First-principles data

* bare (0001) β-Si3N4, N atom (bonded to 2 C and Ta) of intact adsorbed Ta(NtBu)(NEt2)3, adsorbed at an areal density of 0.67/nm²: r2SCAN ΔSCF on r2SCAN+rVV10 geometries (remark: not checked against measurements; the surface is metastable, as it has a lower form) core-level nitrogen 1s binding-energy shift relative to N bonded to 2 C and Ta in gaseous Ta(NtBu)(NEt2)3 1.36 eV, initial-state part of the N 1s shift (relative to N bonded to 2 C and Ta in gaseous Ta(NtBu)(NEt2)3) 2.36 eV, final-state (screening) part of the N 1s shift (relative to N bonded to 2 C and Ta in gaseous Ta(NtBu)(NEt2)3) -1.00 eV
* wurtzite AlN in P63mc, B on Al's site next to Si on Al's site, charge -1, atom: N with 1 Si at 1.68 Å and 2 Al at 1.84 to 1.85 Å, 1.7 Å from the defect: PBEsol ΔSCF on r2SCAN geometries (remark: such values missed their lab check) N 1s binding energy shift with respect to the pristine bulk -1.12 eV